Simulation summary

ωB97M-V//ωB97X-D3(BJ) predicts that the gas-phase reaction e + IrF(CO) → CO⁺ + IrF + 2e (remark: not checked against measurements; includes a large, rough spin-orbit shift) has a 0 K thermochemical limit for the reaction of 16.77 eV.

PBE0-D3(BJ)//ωB97X-D3(BJ) gives the gas-phase dissociative electron attachment e⁻ + Hf(OEt)4 → Hf(OEt)3 + OEt⁻ (remark: not checked against measurements) a 0 K thermochemical limit for the reaction of 3.40 eV.

PBE0-D3(BJ)//ωB97X-D3(BJ) gives the gas-phase dissociative ionization e⁻ + BCl2(OPh) → BCl2 + OPh⁺ + 2 e⁻ (remark: not checked against measurements) a 0 K thermochemical limit for the reaction of 13.45 eV.

r2SCAN-D4//ωB97X-D3(BJ) gives the gas-phase EI fragmentation pathway CFBr + e⁻ → CF + Br⁺ + 2e⁻ a 0 K thermochemical limit for the reaction of 14.66 eV.

PBE0-D3(BJ)//ωB97X-D3(BJ) predicts that dissociative electron attachment to gas-phase SiF2(OSiH3) yielding F⁻ and SiF(OSiH3) (remark: not checked against measurements) has a 0 K thermochemical limit for the reaction of 1.35 eV.

CCSD(T)//ωB97X-D3(BJ) gives the gas-phase EI fragmentation pathway AlFI2 + e⁻ → AlFI + I⁺ + 2e⁻ (remark: not checked against measurements) a 0 K thermochemical limit for the reaction of 13.64 eV.

ωB97M-V//ωB97X-D3(BJ) predicts that the gas-phase dissociative electron attachment e⁻ + SiMeF2 → SiMeF⁻ + F (remark: not checked against measurements) has a 0 K thermochemical limit for the reaction of 4.75 eV.

r2SCAN-D4//ωB97X-D3(BJ) predicts that the gas-phase dissociative ionization e⁻ + WCl4 → WCl3 + Cl⁺ + 2 e⁻ (remark: not checked against measurements) has a 0 K thermochemical limit for the reaction of 17.05 eV.

ωB97M-V//ωB97X-D3(BJ) gives the electron-induced fragmentation of a free Pd(OAc) molecule into a singly charged palladium cation, neutral OAc and 2 outgoing electrons (remark: not checked against measurements) a 0 K thermochemical limit for the reaction of 11.09 eV.

PBE0-D3(BJ)//ωB97X-D3(BJ) predicts that the gas-phase dissociative ionization e⁻ + InMe3(PH3) → InMe2(PH3) + CH3⁺ + 2 e⁻ (remark: not checked against measurements) has a 0 K thermochemical limit for the reaction of 12.65 eV.

r2SCAN-D4//ωB97X-D3(BJ) gives the gas-phase dissociative electron attachment e⁻ + GaMe2(OiPr) → GaMe(OiPr)⁻ + CH3 (remark: not checked against measurements) a 0 K thermochemical limit for the reaction of 1.52 eV.

B2GP-PLYP-D3(BJ)//ωB97X-D3(BJ) predicts that the gas-phase dissociative electron attachment e⁻ + MoCl2(NCMe) → MoCl(NCMe)⁻ + Cl (NCMe: acetonitrile) (remark: not checked against measurements) has a 0 K thermochemical limit for the reaction of 3.72 eV.

B2GP-PLYP-D3(BJ)//ωB97X-D3(BJ) predicts that the gas-phase dissociative ionization e⁻ + HfCp(OH)3 → Hf(OH)3 + Cp⁺ + 2 e⁻ (remark: not checked against measurements) has a 0 K thermochemical limit for the reaction of 12.43 eV.

ωB97M-V//ωB97X-D3(BJ) gives electron-impact cracking of GeOCl2 gas to GeOCl⁺ + Cl + 2e⁻ (remark: not checked against measurements) a 0 K thermochemical limit for the reaction of 12.80 eV.

ωB97M-V//ωB97X-D3(BJ) gives the gas-phase ion-pair formation e⁻ + AlMe(OMe)2 → Al(OMe)2⁺ + CH3⁻ + e⁻ (remark: not checked against measurements) a 0 K thermochemical limit for the reaction of 10.38 eV.

ωB97M-V//ωB97X-D3(BJ) gives the gas-phase dissociative ionization e⁻ + MeNO2 → CH2NO2 + H⁺ + 2 e⁻ (parent molecule: nitromethane) a 0 K thermochemical limit for the reaction of 17.74 eV.

CCSD(T)//ωB97X-D3(BJ) gives dissociative electron attachment to gas-phase SO2F2 yielding F⁻ and SO2F (remark: not checked against measurements) a 0 K thermochemical limit for the reaction of 1.20 eV.

r2SCAN-D4//ωB97X-D3(BJ) predicts that the electron-impact fragmentation of MoH2F4 gas into a rearranged MoH2F3⁺ cation and the atomic anion F⁻ (remark: not checked against measurements) has a 0 K thermochemical limit for the reaction of 9.50 eV.

r2SCAN-D4//ωB97X-D3(BJ) predicts that the gas-phase dissociative ionization e⁻ + tBu → CMe2⁺ + CH3 + 2 e⁻ (parent molecule: tert-butyl radical) (remark: not checked against measurements) has a 0 K thermochemical limit for the reaction of 11.28 eV.

B2GP-PLYP-D3(BJ)//ωB97X-D3(BJ) predicts that the fragmentation of an isolated TeCl(NCO) molecule into TeCl⁻ and NCO upon electron attachment (remark: not checked against measurements) has a 0 K thermochemical limit for the reaction of 0.30 eV.

CCSD(T)//ωB97X-D3(BJ) gives electron-impact cracking of SeH(NCO) gas to Se(NCO)⁺ + H + 2e⁻ (remark: not checked against measurements) a 0 K thermochemical limit for the reaction of 12.10 eV.

CCSD(T)//ωB97X-D3(BJ) gives the gas-phase dissociative ionization e⁻ + YCl3(AsH3) → YCl3 + AsH3⁺ + 2 e⁻ (remark: not checked against measurements) a 0 K thermochemical limit for the reaction of 10.43 eV.

ωB97M-V//ωB97X-D3(BJ) predicts that the gas-phase ion-pair formation e⁻ + CuCp(PMe3) → CuCp⁻ + PMe3⁺ + e⁻ (remark: not checked against measurements; a structure keeps a stray imaginary mode) has a 0 K thermochemical limit for the reaction of 9.20 eV.

ωB97M-V//ωB97X-D3(BJ) gives the gas-phase EI fragmentation pathway SiH2FBr + e⁻ → SiH2Br + F⁺ + 2e⁻ (remark: not checked against measurements) a 0 K thermochemical limit for the reaction of 23.96 eV.